Simulation summary

Formula & Symmetry & Case & Method & Remark & Surface energy [J/m2] & experiment \\
\hline
(110)-oriented WMoSi$_4$ surface & Cmme & 5.9 Å film & PBEsol & - & 2.76 & - \\
(001)-oriented γ-stannous fluoride surface & - & 10.2 Å film & PBEsol & - & 0.18 & - \\
(010)-oriented TiMo surface & Cmmm & 11.6 Å film & r2SCAN & - & 2.33 & - \\
(110)-oriented Heusler Co$_2$ZnGe surface & - & 6.0 Å film & PBEsol & - & 1.69 & - \\
Ta & Im-3m & (111) surface, 10.4 Å film & spline MEAM (force field) & - & 3.55 & Ta (Im-3m): mean surface energy 2.5 J/m² (solid-vapor, at the melting point) \\
Sr2Ag2AsPb & P-6m2 & (11-20) surface, 9.4 Å film & revPBE+D3(BJ) & doubtful: it includes the strain energy of another functional's geometry & 0.96 & - \\
CdSnO$_3$ (cadmium metastannate) & C2/m & (001)-oriented surface, 21.1 Å film & PBE & doubtful: it includes the strain energy of another functional's geometry & 0.79 & - \\
(010)-oriented TaIrSi surface & Pnma & 3.8 Å film & PET-MAD-S 1.6 (machine-learned potential) & - & 2.69 & - \\
NaInO$_2$ (sodium indate) & R$\bar{3}$m & (10$\bar{1}$0)-oriented surface, 3.8 Å film & PBE & - & 1.77 & - \\
(11$\bar{2}$0)-oriented CdSiN$_2$ surface & R3m & 9.5 Å film & SCAN & doubtful: it includes the strain energy of another functional's geometry & 0.42 & - \\
(100)-oriented InGa$_2$As$_3$ surface & I$\bar{4}$m2 & 4.2 Å film & PBE & - & 0.41 & - \\
FeNiB & Fmmm & (110) surface, 5.3 Å film & PET-OMat-S (machine-learned potential) & - & 2.40 & - \\
(010)-oriented Nb$_2$AsP surface & Imm2 & 8.5 Å film & WC & doubtful: it includes the strain energy of another functional's geometry & 2.72 & - \\
(11$\bar{2}$0)-oriented Ga$_2$AlSb$_3$ surface & P3m1 & 8.6 Å film & LDA & - & 0.66 & - \\
(100)-oriented VSnO$_4$ surface & Cmmm & 9.7 Å film & PBEsol & - & 1.19 & - \\
(010)-oriented Sc$_3$AlN$_4$ surface & C2/m & 7.7 Å film & PBEsol & - & 2.89 & - \\